Simulation summary

formula & space group & case & theory & remark & result \\
\hline
SnGeSb2Te5 & Cm & neutral Sb vacancy (site 1 of 2), 36-atom cell, from the pure elements & PBE & - & defect formation energy 1.0 eV \\
α-cristobalite SiO2 & - & (001) surface plane, 5.3 Å thick & PBEsol & - & avg. NN distance rNN 1.571 Å; distance between the top and bottom atomic planes of the slab 3.890 Å; closest atom–atom distance 1.523 Å \\
TiMo2IrO8 & P2/m & - & PBE & - & heat of formation -1.9 eV per atom \\
NaLaO2 & #166 & (11-20) surface plane, 7.2 Å thick & r2SCAN & - & CBM depth below vacuum 0.9 eV \\
Cu2GaAlO4 & P-6m2 & - & PBE & - & heat of formation -1.7 eV per atom \\
Ta4NbVC4 & #12 & zirconium on the tantalum site (site 1 of 2), 25% Zr substitution & PW91 & - & mean density of states in a window of roughly ±0.4 eV centred on EF 0.318 states/eV per atom \\
L12 Fe3Ge & - & (111) surface plane, 8.3 Å thick & PBEsol & - & specific surface energy 1.8 J m⁻² \\
CuAu-ordered AlInAs2 & P-4m2 & Ga substituting for In, 1 in 8 & PET-OMat-S (machine-learned potential) & - & ΔE_sub -0.2 eV \\
AsSbSTe2 & R3m & P substituting for S, 1 in 7 & revTPSS & doubtful: it includes the strain energy of another functional's geometry & ΔE_sub 0.4 eV \\
HfZrTiN3 & #5 & carbon on the nitrogen site (site 2 of 3), 1/15 substitution & PBEsol & - & mean density of states in a window of roughly ±0.4 eV centred on EF 0.374 states/eV per atom \\
ScS & #166 & ε_biaxial = +3%, strain plane (111) & PBE & - & cell length a 3.803 Å; lattice constant c 8.752 Å \\
InSbTeSe2 & - & sheet & PBEsol & doubtful & CBM depth below vacuum 4.5 eV \\